Simulation summary

Crystal	Space group	System	Functional	Remark	Mean radial displacement of the defect's first coordination shell (positive outward) [angstrom]	Maximum host-atom displacement [angstrom]
Pd6ZrSc	#123	neutral Zr-on-Pd antisite (next to 8 Pd and 4 Sc), simulation box of 32 atoms	r2SCAN	-	0.045	0.190
Ni4PtFe3	#47	neutral Fe vacancy defect (site 3 of 3), simulation box of 32 atoms	r2SCAN	-	-0.051	0.142
MoTiC	#160	neutral C vacancy defect (site 2 of 2), simulation box of 24 atoms	r2SCAN	-	0.031	0.108
CuBa2Ge3	#69	neutral Ba vacancy defect (next to 4 Cu and 8 Ge), simulation box of 24 atoms	r2SCAN	-	0.034	0.125
HgCdTe2	#14	neutral Cd vacancy defect, simulation box of 32 atoms	rVV10	-	0.023	0.674
Ga3N2As	P3m1	neutral As vacancy (site 1 of 2), 36-atom cell	r2SCAN	-	-0.442	0.669
Hf2SnSe5Te	Cm	neutral Sn-on-Hf antisite (next to 5 Se and 1 Te), 27-atom cell	r²SCAN+D3(BJ)	-	0.042	0.107
OsHfAs	#157	neutral Os vacancy defect, simulation box of 27 atoms	PBEsol	-	-0.016	0.250
Ga3In2PSb4	#8	neutral Sb vacancy defect (next to 3 Ga and 1 In), simulation box of 30 atoms	r2SCAN	-	-0.713	2.869
Si4C3Ge	Pmn21	neutral Si vacancy (next to 3 C and 1 Ge), 32-atom cell	r2SCAN	-	-0.441	1.818
BiAg14Au	#38	neutral Ag vacancy defect (site 1 of 7), simulation box of 32 atoms	r2SCAN	-	-0.036	0.065
BiInAg4	#216	neutral Bi-on-Ag antisite, simulation box of 24 atoms	r2SCAN	-	0.103	0.309
GeSi7	P-4m2	neutral Ge vacancy, 64-atom cell	r2SCAN	-	-0.296	0.390
Zn3Au9La	#2	neutral Zn vacancy defect (6-fold site), simulation box of 26 atoms	r2SCAN	-	-0.099	0.152
Ga2Sc6O	#225	neutral Ga-on-Sc antisite, simulation box of 36 atoms	r2SCAN	-	0.335	0.335
Ni2ZnSe4	#141	neutral Zn-on-Ni antisite, simulation box of 28 atoms	r2SCAN	-	0.121	0.155
Sn2MgO3	#59	neutral Sn vacancy defect, simulation box of 24 atoms	r²SCAN+D3(BJ)	-	0.162	1.421
VMnInF6	#149	neutral F vacancy defect, simulation box of 27 atoms	r2SCAN	-	0.184	0.289
Al5AgCoRu3	#8	neutral Ru vacancy defect (next to 1 Ag, 7 Al, 2 Co and 4 Ru), simulation box of 30 atoms	r2SCAN	-	-0.039	0.317
BiSn4In10	#87	neutral Sn vacancy defect, simulation box of 30 atoms	PBEsol	-	-0.356	0.436
Nb2Ti2CN3	#123	neutral Nb-on-Ti antisite (next to 6 N), simulation box of 32 atoms	r2SCAN	-	0.053	0.055
BaTeI	#12	neutral I vacancy defect, simulation box of 30 atoms	r2SCAN	-	0.239	0.285
NbS2F2	#2	neutral Nb vacancy defect, simulation box of 30 atoms	r²SCAN+D3(BJ)	-	0.291	0.759
SrIrZnO5	C2/c	neutral Ir-on-Zn antisite, 32-atom cell	r2SCAN	doubtful	-0.045	0.294